Computed values

## ordered Mo0.75W0.25O2 [Pm-3m, cubic]
optB88-vdW results
remark: doubtful: a missing or small moment may come from starting with too little spin, or none
V/N: 10.1 Å³ per atom

## RbAlTe2 [I4/mcm, tetragonal]
LDA results
directionally averaged hole effective mass (harmonic mean): 0.635 m₀

## LaPdSi [P-6m2, hexagonal], -1.2% strain applied along the [1-100] axis
AM05 results
V/N: 21.7 Å³ per atom

## La4O2Te3S [Cm, monoclinic]
PBEsol results
computed bandgap energy: 0.46 eV

## Sc2LaAl9 [R-3m]
PBEsol results
ρ(300 K): 32.1 micro-ohm cm

## KNaSnF6 [P312, trigonal]
PBEsol results
elastic stiffness coefficient c33: 22.54 GPa
elastic stiffness coefficient c44: 11.84 GPa
ν_VRH: 0.295
polycrystalline longitudinal sound velocity: 3.389 km/s
isotropic aggregate V_S: 1.829 km/s
Debye temperature Θ_D from the average sound velocity: 233.8 K

## Ti2RhPtGa2 [P-6m2, hexagonal], +1.6% biaxial strain parallel to (0001)
HSE06 results
computed bandgap energy: 0.00 eV

## CdGeTeO6 [P312, trigonal]
PBEsol results
isotropic shear modulus μ (Hill approximation): 55.11 GPa
isotropic Young's modulus in the Voigt–Reuss–Hill (VRH) scheme: 144.9 GPa
elastic stiffness coefficient c11: 284.4 GPa
elastic stiffness coefficient c12: 135.9 GPa
elastic stiffness coefficient c13: 70.92 GPa

## TiTa2Pt [Ama2]
PET-OMAD-S (machine-learned potential) results
isotropic shear modulus μ (Hill approximation): 98.47 GPa
isotropic Young's modulus in the Voigt–Reuss–Hill (VRH) scheme: 253.8 GPa
ν_VRH: 0.288
polycrystalline longitudinal sound velocity: 4.649 km/s
isotropic aggregate V_S: 2.535 km/s
Debye temperature Θ_D from the average sound velocity: 331.4 K

## LiBrF6 [R-3m]
PET-MAD-S 1.6 (machine-learned potential) results
minimum optical phonon frequency ω_min at the Γ point (imaginary modes negative): -133.0 cm-1

## Ag2Zn [I4/mmm, tetragonal], under biaxial strain of +2.4% in the (100) plane, other dimensions fixed
LAK results
D(E) averaged from about 0.2 eV below to about 0.2 eV above E_F: 0.276 states/eV per atom
avg. Fermi velocity v_F: 11.86 10⁵ m/s

## Cs2PbS2O8 [R-3m, rhombohedral]
r2SCAN results
effective mass of electrons: 1.20 m₀

## ordered Mg0.8Zn0.2Se [R3m, rhombohedral]
vdW-DF2 results
V/N: 27.4 Å³ per atom

## B11 TiCu, -1.5% biaxial strain parallel to (110)
r2SCAN results
lattice parameter along the a axis: 3.095 Å
unit-cell parameter c: 5.774 Å
calculated density: 6.693 g/cm³
average nearest-neighbor distance: 2.543 Å
minimum first-shell coordination distance d_min of Cu: 2.504 Å
distance from Cu to its farthest first-shell neighbor: 2.678 Å
observed: unstrained TiCu (θ-TiCu, P4/nmm): a = 3.118, c = 5.921 Å; unstrained TiCu (amorphous): density 6.25 g/cm³

## Hf6MoWCo4 [I4/mmm], on the lattice of Al6MoWCo4
r2SCAN results
average nearest-neighbor distance: 2.524 Å
first-shell ⟨d⟩ at the Hf site: 2.502 Å

## IrRuO4 [P-42_1m, tetragonal], superlattice, 2/2 stacking
r2SCAN results
D(E) averaged from about 0.4 eV below to about 0.4 eV above E_F: 0.450 states/eV per atom

## BaZnOSe [P3m1, trigonal]
HSE06 results
effective mass of electrons: 0.21 m₀

## Cr3Si (trichromium silicide) [Fm-3m, cubic], +0.8% strain applied along the [001] axis
PBEsol results
minimum optical phonon frequency ω_min at the Γ point (imaginary modes negative): 182.7 cm-1

## RbLiMgS2 [I-4m2, tetragonal]
r2SCAN results
directionally averaged hole effective mass (harmonic mean): 1.331 m₀

## RbLiI2 [Cmcm]
HSE06 results
isotropic aggregate V_S: 1.157 km/s
Debye temperature Θ_D from the average sound velocity: 112.3 K

## SrMg2Sn2 [I4/mmm], +1.2% uniaxial strain along [110]
r2SCAN results
lattice parameter along the a axis: 4.785 Å
unit-cell parameter c: 12.36 Å
calculated density: 4.386 g/cm³
average nearest-neighbor distance: 3.045 Å
minimum first-shell coordination distance d_min of Sr: 3.651 Å
distance from Sr to its farthest first-shell neighbor: 3.908 Å

## Cd4Mg3Se2Te5 [R3m, rhombohedral], in the Hg4Mg3Se2Te5 lattice
PBEsol results
computed E_g^dir: 0.611 eV

## Mg2CdC3N6 [C2/m, monoclinic]
PBEsol results
effective mass of electrons: 1.05 m₀

## ZnSiN2 (zinc silicon nitride) [P3m1, trigonal]
PET-MAD-S 1.6 (machine-learned potential) results
minimum optical phonon frequency ω_min at the Γ point (imaginary modes negative): 180.2 cm-1

## Sn3Se4Te2 [P3m1, trigonal], P = 1 GPa
rVV10 results
remark: doubtful: it relaxed to a cell whose proportions differ from the given one's by over 8%
V/N: 27.7 Å³ per atom

## Ir2PtNi [I-4m2], +1.5% biaxial strain in the (001) plane, other dimensions held
HSE06 results
remark: without LO-TO splitting
highest Γ-point phonon frequency: 224 cm-1

## MgV2O6 [C2/m], -1.6% biaxial strain in the (010) plane
HSE06 results
computed E_g^dir: 4.435 eV

## CsCl-type cesium iodide, P = 1 GPa
LDA results
isotropic shear modulus μ (Hill approximation): 12.25 GPa
isotropic Young's modulus in the Voigt–Reuss–Hill (VRH) scheme: 31.00 GPa
elastic stiffness coefficient c11: 35.09 GPa
elastic stiffness coefficient c12: 15.52 GPa
elastic stiffness coefficient c44: 14.23 GPa
observed: CsI (B2, Pm-3m) at ambient pressure: C11 24.6 GPa (single crystal, 298 K); CsI (CsCl type, Pm-3m) at ambient pressure: C12 6.59 GPa (single crystal, 286 K); CsI (Pm-3m) at ambient pressure: C44 6.36 GPa (single crystal, 298 K); CsI (cubic, Pm-3m) at ambient pressure: shear modulus 7.1 GPa (293 K, polycrystalline average calculated from single-crystal elastic data), Young's modulus 18 GPa (293 K, polycrystal average from single-crystal data)

## LaIn2Al [P4/mmm, tetragonal]
PET-OMAD-S (machine-learned potential) results
V/N: 24.4 Å³ per atom

## Sr4Ir2Pt2C3N [Fmmm]
HSE06 results
remark: without LO-TO splitting
highest Γ-point phonon frequency: 922 cm-1

## BeSO4 (beryllium sulphate) [I-4, tetragonal], P = 4.5 GPa
PBEsol results
computed bandgap energy: 7.24 eV

## Zn6SSe2Te3 [P3m1]
Stillinger-Weber (force field) results
remark: without LO-TO splitting
highest Γ-point phonon frequency: 412 cm-1